Computed values

formula; symmetry; system; functional; remark; result
H_i in a-Ga-Zn-O (Ga:Zn = 2:1); -; sample #8, 168 atoms; DD-PBE0; "a learned potential made the glass; not checked against measurements"; "+1/-1 charge-state transition level measured downward from the CBM (each charge at its preferred site, non-hydride configurations excluded at -1) 0.43 eV; E_CBM − ε(+1/-1), each charge state in its own ground-state site 0.46 eV"
Ru/o-Hf0.5Zr0.5O2/Ru stack in short circuit ((111)-oriented Pca2_1 film, (0001)-oriented metal); -; hcp ruthenium strained onto a cation-ordered film of 6 cation planes, sharp-interface monodomain model, P relative to the cubic CaF₂-type structure, 1/2 hydrogen atom inserted per terminal cation at the upper interface, polarized from bottom to top; TASK on r2SCAN+rVV10 geometries; not checked against measurements; out-of-plane electric field E_z inside the film (negative if antiparallel to P) 0.7 MV/cm
β-Si3N4(0001) with 6.0 NH2/nm² and 6.0 NH/nm²; -; band of the symmetric N-H stretch of weakly hydrogen-bonded NH2 bonded to Si (2 modes per cell) at the reacting site before the step N-H* + SiMe3Cl → N-SiMe2Cl* + CH4, computational cell 1.5 nm² in area; r2SCAN+rVV10; such values missed their lab check in r2SCAN+rVV10; "harmonic freq. (intensity-weighted avg.) 3498 cm^-1; harmonic wavenumber after deuteration (H → D) 2529 cm^-1"
the reactant complex of the gas-phase reaction HfCpCl3 + C6H5OH → Hf(OC6H5)CpCl2 + HCl; -; "singlet; second reactant: a molecular model of a phenolic hydroxyl; surface modeled: an oxidised carbon mask, or a resist"; ωB97M-V//ωB97X-D3(BJ); not checked against measurements; H − H(separated reactants) at 298 K -39.3 kJ mol⁻¹
an adlayer of CN on Si-terminated CoSi2(111); -; 1.12 nm² cell; rev-vdW-DF2; "the surface itself rearranges; at best metastable in rev-vdW-DF2; lies above a mixture of thinner and denser layers in rev-vdW-DF2"; "WF at 12.6 per nm² 8.44 eV; mean atoms-in-molecules (Bader) net charge per adsorbate at 12.6 per square nanometre -0.88 e"
InGaZnO4; P2/m, #10; oxygen–zinc divacancy (VO–VZn), Ga and Zn ordered in rows, charge +1, spin 1/2, on the O site with 2 Ga and 2 Zn at a mean 1.99 Å, about C1 symmetry, nucleus: Ga with 4 O at 1.84 to 1.96 Å, 3.84 Å from the atom with the most spin; PBEsol on HSE06 geometries; -; ∫(ρ↑ − ρ↓) dV over the atom's Voronoi cell -0.001 electrons
amorphous multicomponent oxide with In, Ga and Zn cations in a mole ratio of 3:2:1; -; "O atom (bonded to 2 In and 1 Ga; 2.63 Å from the defect) at interstitial H (charge -1; as H on metal; nearest metals Ga at 1.6 Å, In at 2.5 Å, In at 2.7 Å, Ga at 3.2 Å and Ga at 3.3 Å)"; LAK on r2SCAN geometries; "such values missed their lab check; a learned potential made the glass; usually not the lowest form at this charge; includes a lasting rearrangement of the glass"; ¹⁷O NMR quadrupolar coupling parameter C_Q 6.18 MHz
gaseous SiCl4(NHMe2)⁻; -; doublet, anion of: tetrachloro(dimethylamine)silicon; ωB97X-D3(BJ); -; zero point energy (ZPE) 2.753 eV
neutral S atom interacting with a neutral W atom in vacuum; -; lowest state found, head-on (180° c.m. scattering), c.m. energies; scalar-relativistic LDA; not checked against measurements; "distance of closest approach at 1000 eV 0.579 angstrom; distance of closest approach at 3000 eV 0.4096 angstrom"
amorphous In-Zn mixed oxide with a molar In-to-Zn ratio of 1:5; -; "O atom (neighbours Zn at 1.97 Å (which has 4 O), In at 2.13 Å (4 O), Zn at 2.23 Å (5 O), In at 2.23 Å (4 O); 2.23 Å from the defect) at an O vacancy (charge +1; the missing O was bonded to 3 In; nearest metals In at 2.0 Å, In at 2.0 Å, In at 2.2 Å, Zn at 3.2 Å and Zn at 3.2 Å)"; HSE06 on r2SCAN geometries; "not checked against measurements; a learned potential made the glass; it may ionize in a larger cell; this form is never the stable one in HSE06"; "isotropic hyperfine interaction constant of the ¹⁷O nucleus -67.7 MHz; ¹⁷O hyperfine coupling A_xx (smallest-magnitude principal value) -54.4 MHz; intermediate-magnitude ¹⁷O A-tensor principal component -55.9 MHz; principal ¹⁷O HFCC (largest in magnitude) -92.8 MHz"
Ni2Al3; P-3m1, #164; off-center substitutional H at the Al site, aluminum site, Wyckoff 1a; r2SCAN + defect scattering theory; not checked against measurements; "direction-averaged residual resistivity per atomic percent in the dilute limit 11.9 μΩ cm per at.%; specific residual resistivity along the a axis (dilute limit) 10.0 μΩ cm per at.%; specific residual resistivity along the c axis (dilute limit) 15.7 μΩ cm per at.%"
Ge_Al in Al3Ta(110) (Al termination, depth 4.0 Å); -; -; rev-vdW-DF2; -; "height of Ge relative to the top atomic plane of the clean surface -3.97 angstrom; Ge offset from the lattice site 0.01 angstrom; nearest Ge–Ta separation 2.64 angstrom; nearest Ge–Al separation 2.89 angstrom; Bader charge of the germanium atom -0.91 e; maximal displacement magnitude among host atoms 0.07 angstrom"
single Sn atom inserted into an organosilicate glass network (SiCOH) with a 2:3 ratio of methyl groups to Si atoms; -; charge state +1, E_F at midgap, averaged over the lowest-energy site of each cell; r2SCAN+rVV10 on r2SCAN geometries; "not checked against measurements; the glass is a bond-switching model"; "formation energy with μ_Sn = E(bulk Sn) 2.34 eV; dissolution energy with respect to a free Sn atom -1.05 eV"
hydroxylated α-cristobalite SiO2(101) (single silanols, 4.9 OH/nm²); -; "band of the Si-O stretch of OH bonded to Ga and Si (mixed with the motion of the slab's own bonds; one mode per cell) at the reacting site after the step O-H* + GaMe3 → O-GaMe2* + CH4, computational cell 1.6 nm² in area"; PBEsol; "not checked against measurements; the product may have lower forms"; I_IR per cell (E ⊥ surface) 44 km/mol
the gas-phase dissociative ionization e⁻ + Ru(CO)2(NH3) → Ru(CO)(NH3) + CO⁺ + 2 e⁻; -; -; r2SCAN-D4//ωB97X-D3(BJ); not checked against measurements; minimum energy thermochemically required for the reaction at 0 K 16.11 eV
PbZrO3; Pbam, #55; Ca-on-Pb substitution (CaPb), 4h Wyckoff site, 8 O neighbours, mean distance 2.73 Å; r²SCAN; this charge state isn't settled; "Bader charge on Ca for defect charge state q = 0 1.63 e; Bader charge on Ca for defect charge state q = -2 1.61 e"